Crystal, System, Theory, Remark, C44 [GPa], C55 [GPa], C66 [GPa]
"polar orthorhombic (Pca21) ZrO2 with Gd on 6.25% of the cation sites, Ga on 6.25% of the cation sites and compensating vacancies on 3.12% of the O sites", "stress-free, one quasi-random Zr28Gd2Ga2O62 cell, single domain, axis 1 the long one and 3 along the polarization as counted from fluorite", r2SCAN, not checked against measurements, 65, 28, 79